Calculated properties

Formula, Space group, System, Theory, Remark, Result
URh2Ge2, I4/mmm, "(001) surface, ending in Ge over 2 Rh", r²SCAN, -, vacuum work function 4.60 eV
orthorhombic Ag₂SiO₃, "P2₁2₁2₁, orthorhombic", "Vac_Ag, Wyck. 4a, frac. coords. 0.02 0.09 0.28", r2SCAN with HSE06 band edges, further charges may be stable, zero-phonon line for electron capture in charge state 0 1.27 eV; lattice relaxation energy for electron capture by the 0 charge state 0.48 eV; mean phonon energy ħω for electron capture at q = 0 61 meV; classical barrier for nonradiative electron capture in the 0 charge state 0.32 eV; emission peak energy for radiative electron capture in charge state 0 0.79 eV; emission FWHM at room temperature for electron capture in charge state 0 0.44 eV
monoclinic Mo₂YSbO₉, "C2/c, monoclinic", "Cr_Mo, Wyckoff position 8f (0.25, 0.19, 0.7)", r2SCAN with HSE06 band edges, further charges may be stable, ZPL (h⁺ capture at q = -1) 3.04 eV; lattice relaxation energy for hole capture by the -1 charge state 1.04 eV; mean energy of the phonons coupled to hole capture by a centre of charge -1 81 meV; lower bound on the HR factor for hole capture at charge -1 12.9; classical barrier ΔEb for non-radiative hole capture in the -1 charge state 0.96 eV; PL peak position for radiative hole capture by the -1 charge state 2.00 eV
(111)-oriented orthorhombic Ir₂SrB₂ surface, "Fddd, orthorhombic", "outermost layer Sr, subsurface B", r²SCAN, -, direction-averaged surface stress (tensile positive) 1.8 N/m